Q: What does PET-OMat-S (machine-learned potential) give for CrTiN2 [P4/mmm]?
A: The elastic modulus C44 is 104.8 GPa, the VRH Poisson's ratio is 0.243, the longitudinal sound velocity v_l (polycrystalline) is 8.246 km s⁻¹, the polycrystalline transverse sound velocity is 4.806 km s⁻¹ and the Debye temperature from elastic constants is 756.4 K.

Q: What does PET-OMat-S (machine-learned potential) give for Mn3Co4 [No. 166]?
A: The elastic modulus C44 is 126.3 GPa.

Q: What does SevenNet-0 (machine-learned potential) give for Ni4MnAl3 [No. 229]?
A: The elastic modulus C44 is 77.48 GPa and the VRH Poisson's ratio is 0.393.

Q: What does PET-OMAD-S (machine-learned potential) give for InB2Sb3 [No. 156]?
A: The elastic modulus C44 is 6.87 GPa.